First-principles data

* oxygen vacancy (V_O) in amorphous InGaZnO₄ quenched at 3 K/ps, avg. over sites: HSE06 + transition-state theory with r2SCAN prefactors (remark: a learned potential made the glass; not checked against measurements) log10 of the vacancy jump rate in Hz at 100 °C, lowest-barrier jump, charge state +2 3.7, log10 of the vacancy jump rate in Hz at 250 °C, lowest-barrier jump, charge state +2 6.4, log10 of the vacancy jump rate in Hz at 400 °C, lowest-barrier jump, charge state +2 7.8